Simulation summary

We ran r2SCAN on 4H-aluminum nitride (P63mc) and found that its strongest Raman line efficiency is 23 ×10⁻⁹ per cm per sr and its total Raman efficiency is 82 ×10⁻⁹ per cm per sr.